Ba2MoO4 (I4/mmm) by DFT (r2SCAN) => density 6.57 g/cm³, cohesive energy 5.71 eV/atom, states at Fermi level 0.185 per eV per atom
Be2Ge2Th (I4/mmm) by DFT (r2SCAN) => density 7.89 g/cm³, cohesive energy 4.60 eV/atom, states at Fermi level 0.246 per eV per atom
Ga3RuY (Pm-3m) by DFT (r2SCAN) => density 7.63 g/cm³, energy above competing phases 12 meV/atom, cohesive energy 4.42 eV/atom, states at Fermi level 0.33 per eV per atom
TaGaAl2 (I4/mmm) by DFT (r2SCAN) => density 8.09 g/cm³, energy above competing phases -18 meV/atom, cohesive energy 4.84 eV/atom, states at Fermi level 0.13 per eV per atom
rock-salt OZn by DFT (PBEsol) => density 6.97 g/cm³; vs measured: density 6.91 g/cm³ (rock salt)
Cs2F6Hf (Fm-3m) by DFT (r2SCAN) => density 4.73 g/cm³, cohesive energy 5.13 eV/atom
BiIY2 (R-3m) by DFT (r2SCAN) => density 6.66 g/cm³, energy above competing phases 231 meV/atom, cohesive energy 3.85 eV/atom, states at Fermi level 0.53 per eV per atom
LaNiIn4 (Cmcm) by DFT (r2SCAN) => density 7.91 g/cm³, energy above competing phases -26 meV/atom, cohesive energy 3.52 eV/atom, states at Fermi level 0.37 per eV per atom
ZnSnTe5 (I-4) by r2SCAN+rVV10 => density 5.95 g/cm³, energy above competing phases 36 meV/atom, cohesive energy 2.72 eV/atom
GaLa3 (Pm-3m) by DFT (r2SCAN) => density 6.73 g/cm³, energy above competing phases 64 meV/atom, cohesive energy 3.97 eV/atom, states at Fermi level 1.44 per eV per atom
ReY3 (Pnma) by DFT (r2SCAN) => density 6.93 g/cm³, energy above competing phases 148 meV/atom, cohesive energy 4.91 eV/atom, states at Fermi level 0.82 per eV per atom
Hf3PdTa4 (P4/mmm) by DFT (r2SCAN) => density 14.97 g/cm³, cohesive energy 7.02 eV/atom, states at Fermi level 1.09 per eV per atom
CaOs2Si2 (I4/mmm) by DFT (PBE) => density 9.20 g/cm³, energy above competing phases -150 meV/atom, cohesive energy 6.08 eV/atom, states at Fermi level 0.49 per eV per atom
RaAsS3 (R-3m) by r2SCAN+rVV10 => density 4.80 g/cm³, energy above competing phases 45 meV/atom, cohesive energy 3.89 eV/atom
LiMg2 (I4/mmm) by DFT (r2SCAN) => density 1.48 g/cm³, energy above competing phases -10 meV/atom, cohesive energy 1.72 eV/atom, states at Fermi level 0.30 per eV per atom
Cs2PdAt6 (I4/mmm) by r2SCAN+rVV10 => density 6.97 g/cm³, energy above competing phases -2 meV/atom
Cu3Be4As (Im-3m) by DFT (r2SCAN) => density 6.00 g/cm³, energy above competing phases 251 meV/atom, cohesive energy 3.61 eV/atom, states at Fermi level 0.13 per eV per atom
AlLiS2 (P3m1) by DFT (r2SCAN) => density 2.36 g/cm³, cohesive energy 4.14 eV/atom
Ga2K (Imma) by DFT (r2SCAN) => density 4.06 g/cm³, cohesive energy 2.31 eV/atom, states at Fermi level 0.56 per eV per atom
Be3Cu2Ru (P-3m1) by DFT (r2SCAN) => density 7.13 g/cm³, cohesive energy 4.44 eV/atom, states at Fermi level 0.36 per eV per atom
BiLi2Pt (F-43m) by DFT (r2SCAN) => density 10.09 g/cm³, cohesive energy 3.34 eV/atom, states at Fermi level 0.30 per eV per atom
Cl6Li2Ti (P-31m) by r2SCAN+rVV10 => density 2.54 g/cm³, energy above competing phases 39 meV/atom, cohesive energy 3.74 eV/atom
Cl6Cs2InNa (Fm-3m) by r2SCAN+rVV10 => density 3.57 g/cm³, energy above competing phases -21 meV/atom, cohesive energy 3.37 eV/atom
Pd3S8V2 (Pbam) by DFT (r2SCAN) => density 4.48 g/cm³, energy above competing phases 39 meV/atom, cohesive energy 4.15 eV/atom